[TPSS] Zn2PI [P3m1]: computed bandgap energy = 0.97 eV
[optB86b-vdW] Ti2V2Si3Pd [Pmmm]: density of electronic states g(E) within roughly 0.4 eV on either side of the Fermi level = 0.720 states/eV per atom